Computed values

Compound  Space group  Functional  Result
monoclinic IrLiO₆Sr₃  C2/c  DFT-r2SCAN  mh* along b 7.0 m_0; hole effective mass at 23° from the normal to the ab plane 14 m_0; effective mass of holes in a direction inclined at 12° to [101̄] 40 m_0
monoclinic Br₅Na₂Sb  C2  r2SCAN+rVV10  mh* along b 0.42 m_0; mh* (7° from c) 1.9 m_0; hole mass 7° off the bc-plane normal 5.0 m_0
C10H21Br2N3  P21  r2SCAN+rVV10  effective mass of holes in a direction inclined at 11° to [101] 30 m_0; mh* along b 31 m_0
monoclinic C₁₈H₁₄N₂  P2₁  r2SCAN+rVV10  hole effective mass along the c axis 5.8 m_0; mh* along b 17 m_0
BeSiP2  I-42d  DFT-r2SCAN  hole effective mass in the ab plane 0.43 m_0; hole effective mass along the c axis 0.43 m_0
monoclinic C₁₃H₁₉AlCl₂N₂  C2/c  r2SCAN+rVV10  hole effective mass along the c axis 7.9 m_0
orthorhombic AlCuP₂Rb₂  Ibam  r2SCAN+rVV10  hole effective mass along the c axis 0.40 m_0; mh* along a 0.46 m_0; mh* along b 19 m_0
rhombohedral cadmium diiodide  R3̄m  r2SCAN+rVV10  hole effective mass in the ab plane 1.1 m_0; hole effective mass along the c axis 3.1 m_0
In2ZrI4Cl2  C2/m  r2SCAN+rVV10  mh* along b 1.2 m_0; hole effective mass at 12° from the normal to the ab plane 1.3 m_0; mh* (12° from a) 2.4 m_0
monoclinic Cd₃SeTe₂  Cc  r2SCAN+rVV10  hole effective mass at 2° from the normal to the ab plane 0.42 m_0; mh* (2° from a) 0.84 m_0; mh* along b 0.93 m_0
trigonal CdO₄Zn₃  P3m1  DFT-r2SCAN  hole effective mass in the ab plane 1.8 m_0; hole effective mass along the c axis 15 m_0
trigonal O₉V₂Zn₄  P3̄c1  DFT-r2SCAN  hole effective mass in the ab plane 1.2 m_0; hole effective mass along the c axis 17 m_0